First-principles data

1. Ba3Zn3Ga2 (010) surface (space group Cmcm, orthorhombic): DFT (r2SCAN) (remark: on (010), next to Ba and Zn) kinetic barrier to dissociation of surface-bound N2 with the r2SCAN meta-GGA 1.55 eV, r2SCAN activation energy for N2 dissociation from the gas phase 0.63 eV, r2SCAN energy of N2 fragments coadsorbed on neighboring sites -1.38 eV, ETS for N2 dissociation in r2SCAN 0.63 eV
2. Y2Ni5B4 (110) surface (space group C2/m, monoclinic), no spin: DFT (r2SCAN) electron work function 3.9 eV
3. LaPdGa (space group Pnma): DFT (r2SCAN) net magnetic moment μ 0.0 μB/atom
4. Heusler ScNi2Sn (111) surface, no spin: DFT (r2SCAN) γ_surf 1.6 J/m2
5. Cs2CaTe2 (space group Ibam): DFT (r2SCAN) density ρ 3.68 g/cm^3, energy relative to competing phases 33 meV atom⁻¹, cohesive energy Ec 3.09 eV atom⁻¹
6. MnGe3S8F48 (space group C2/m, monoclinic): r²SCAN+rVV10 (remark: the magnetic order is undecided) maximum local magnetic moment 2.44 Bohr magnetons, μ0M 0.04 T, energy change from FM to the most stable non-FM ordering 0.0 meV per magnetic atom
7. La2Ga4O9 (010) surface (space group Pbam, orthorhombic): r²SCAN+rVV10 (remark: a learned potential puts a cut that couldn't be used 0.28 J/m² lower; the crystal distorts in a learned potential) E_vac − E_CBM (semilocal DFT) 0.83 eV, E_vac − E_VBM (semilocal DFT) 4.33 eV
8. Tm3Pd4Ge4 (space group Immm, orthorhombic): DFT (r2SCAN) (remark: 4f moments left out) net magnetic moment μ 0.0 μB/atom
9. K2Pb2Te3 (space group Pnma): r²SCAN+rVV10 modulus of elasticity in shear 11 GPa, Young's modulus 27 GPa
10. BiInS2 (11-1) surface (space group P21/m, monoclinic): DFT (r2SCAN) γ_surf 0.2 J/m2
11. Sr2Sc2O5 (space group Ima2, orthorhombic): DFT (r2SCAN) optical dielectric constant calculated with r2SCAN 3.72
12. ZnAlPSe (space group R3m, rhombohedral): hybrid DFT (HSE06) volume 22 Å3/atom